Si(100)-(2×1), with one OH and one H on each dimer, and every OH on the same side of the row, surface Si atom (bonded to O and 2 Si, and to O of the adsorbate; 1.4 Å below the adsorbate-free surface's top heavy atom) beside reacted butanal (inserted into a surface Si-Si bond), coverage 0.85 per nm² | r2SCAN+rVV10 (remark: other products may be lower) | Si-O bond distance: 1.65 Å | shortest Si-Si bond distance: 2.33 Å | upper end of the Si–Si bond-length range: 2.37 Å | Si–O bond length to the adsorbate: 1.64 Å
α-cristobalite SiO2(101) surface with 2.4 OSi(CH3)3 and 2.4 OH groups per nm², surface Si atom (bonded to O and 2 C, and to O of the adsorbate; 1.5 Å below the adsorbate-free surface's top heavy atom) beside reacted atomic O (turned into CH3O (with CH3 from the slab, on Si)), coverage 0.61 per nm² | r2SCAN+rVV10 (remark: one of several forms of this termination; other products may be lower) | Si-O bond distance: 1.63 Å | Si-C bond distance: 1.85 Å | Si–O bond length to the adsorbate: 1.66 Å